Simulation summary

formula & space group & case & theory & remark & result \\
\hline
bixbyite In₂O₃ & Ia3̄ & Ga incorporated on the In sublattice complexed with a missing In atom (Ga_{In}–v_{In}), charge -1, on the In site with 6 O at 2.13 to 2.23 Å, atom: O with 1 O at 1.50 Å and 2 In at 2.26 to 2.29 Å, 1.9 Å from the defect & r2SCAN meta-GGA & - & Bader charge of O (ground state) -0.68 e; change in the Bader charge of O (from the perfect crystal) 0.61 e \\
HfZrO₄ & Pc & Ga incorporated on the Hf sublattice complexed with Y incorporated on the Zr sublattice (Ga_{Hf}–Y_{Zr}), polar orthorhombic phase, Hf and Zr in alternate (001) planes, charge -1, spin 1/2, about C1 symmetry & PBEsol on HSE06 geometries & this charge is never the stable one & net spin on all the Ga atoms -0.01 electrons; net spin on all the Hf atoms -0.01 electrons; net spin on all the O atoms 1.03 electrons; net spin on all the Y atoms 0.00 electrons; net spin on all the Zr atoms -0.01 electrons \\
adsorbed Co(CO)₃(NO) on a bare monoclinic HfO₂ (1̄11) surface & - & coverage 0.76 per nm², intact & rev-vdW-DF2//r2SCAN+rVV10 & not checked against measurements & adsorption energy (negative if bound) -1.01 eV \\
hafnon (HfSiO₄) & - & Mn incorporated on the Hf sublattice (Mn_{Hf}), charge -2, spin 5/2, about D2d symmetry, nucleus: O with 1 Si at 1.60 Å, 1 Hf at 2.03 Å and 1 Mn at 2.42 Å, 2.42 Å from the atom with the most spin, mean of 4 alike & DD-PBE0 on HSE06 geometries & - & isotropic ¹⁷O hyperfine coupling a -4.60 MHz; axial ¹⁷O hyperfine coupling b (A∥ = a + 2b) -1.14 MHz; quadrupole coupling eQVzz/h of ¹⁷O -3.53 MHz; net spin on the atom (in its Voronoi cell) 0.028 electrons \\
GaAs & - & O incorporated on the As sublattice (O_{As}), charge +1, C3v symmetry & HSE06 at r2SCAN's lattice & - & mean distance from O to 3 Ga neighbours (for the defect's O, 64-site cell, one k-point) 2.017 Å \\
MgO(100) slab, bare before O was replaced by 2 F at 0.7 per nm² & - & recoil ejection of MgF2 from the surface, kick along the outward normal to the group MgF2 as a whole with ligands that it shared with its neighbours, which has 4 Mg-O and 5 F-Mg bonds to the surface and whose Mg lies 1.41 Å below the highest atom, 1.41 nm² cell at 0 K & r2SCAN molecular dynamics & not checked against measurements; may be off, as the trajectory didn't conserve energy well; the threshold for a recoil of one of its atoms alone could be quite different & threshold recoil energy 11.4 eV; ratio of the threshold recoil energy to the frozen-atom removal energy 0.82 \\
interstitial fluorine in low-density amorphous InGaZnO₄ (5.53 g/cm³) & - & mean over 3 sites with 1 In + 1 Zn around the defect's anion & HSE06 hybrid DFT & a learned potential made the glass; not checked against measurements; a lower hop is often missed; one hop doesn't show how mobile it is & lowest single-hop barrier (charge -1, F moves to another place) 1.38 eV \\
bare tetragonal SrTiO3(001), TiO2-ended & - & ordered monolayer of the thiol C12H26S (R-SH → RS* + H*, R = dodecyl, H* on a surface anion), 3.3 molecules per nm², 1 per cell & optB88-vdW on rev-vdW-DF2 geometries & this kind of calculation missed its lab check; such changes were mostly too negative & change in work function on coating (the step in the vacuum level, with no band bending) 0.21 eV \\
amorphous Si2N2O & - & reaction Si-N + HCl → Si-Cl + H-N of one molecule with one Si-N bond, lowest found in a search over such bonds & r2SCAN+rVV10 & this method missed its lab check on reaction energies; a learned potential made the glass & reaction energy (from the free gas and the empty glass, negative if favourable) -1.31 eV \\
shorted metal-ferroelectric-metal structure of Pca2_1 Hf₀.₅Zr₀.₅O₂(001) with O-terminated IrO₂(100) as top and bottom electrodes & - & 8 cation planes thick, ordered alloy, rutile IrO2 strained to fit the film, abrupt single-domain model, polarization counted from cubic fluorite, with 1/2 O removed for each outermost cation at its top interface, at the top electrode & PBEsol on r2SCAN+rVV10 geometries & the same calculation in r2SCAN+rVV10 missed its lab check; an electrode reconstructed; includes any change in the interface's bonding & change in the electron barrier on polarization switching (pointing away from the electrode minus toward it) 0.60 eV \\
amorphous In-Ga-Zn oxide (In:Ga:Zn = 10:1:1) & - & O atom (bonded to 3 In; 1.51 Å from the defect) at interstitial H (charge +1; as a hydroxyl; nearest metals In at 2.6 Å, In at 2.6 Å, Zn at 2.7 Å, In at 2.8 Å and In at 3.3 Å) & LAK on r2SCAN geometries & such values missed their lab check; a learned potential made the glass & quadrupole coupling C_Q of ¹⁷O -3.26 MHz \\
amorphous In-Ga-Zn oxide (In:Ga:Zn = 4:2:3) & - & O vacancy holding one H (charge 0; as H on metal; the missing O was bonded to 2 In and 1 Zn; nearest metals Zn at 1.8 Å, In at 1.8 Å, In at 3.3 Å, Ga at 3.5 Å and In at 3.5 Å) & HSE06 hybrid DFT & not checked against measurements; a learned potential made the glass; it may ionize in a larger cell & energy relative to the mean of the two neighbouring charge states (positive if this form is never stable) 0.89 eV \\